{"compound": "La2Si2O7 (amorphous)", "system": "reaction La-O + NH3 → La-NH2 + H-O of one molecule with one La-O bond, at one typical 2.64 Å bond of the attacked LaO8 unit, leaving-group O attached to 1 Si and 3 La, its other bonds at 94°, 98° and 113° to this one", "method": "transition-state theory on r²SCAN+rVV10", "remark": "not checked against measurements; a learned potential made the glass; other bonds change too; the search is unsure in glasses with a metal; the attacked bond doesn't fully break; a higher saddle may lie on the way; no tunnelling or back reaction", "log10 of the rate constant in s⁻¹ (once the molecule is beside the bond, 400 °C)": 1.6, "log10 of the rate per bond in s⁻¹ (in equilibrium with the gas at 1 bar, 400 °C)": -8.5, "log10 of the rate constant in s⁻¹ (once the molecule is beside the bond, 900 °C)": 6.5, "log10 of the rate per bond in s⁻¹ (in equilibrium with the gas at 1 bar, 900 °C)": -2.8}
{"compound": "F diffusion away from the bulk at the Si-terminated IrSi(011) surface", "system": "b < a < c, 1.3 × 10¹⁴ cm⁻² F, initial state the most stable site at 2.15–4.3 Å, final state the most stable site up to 2.15 Å deep", "method": "r²SCAN+rVV10 + harmonic transition-state theory on rescaled rev-vdW-DF2 geometries and vibrations", "remark": "not checked against measurements; a whole plane shifted sideways, so it may depend on the slab's size", "log10 of the rate constant in s⁻¹ (200 °C)": 7.8, "log10 of the rate constant in s⁻¹ (300 °C)": 8.7, "log10 of the rate constant in s⁻¹ (400 °C)": 9.3}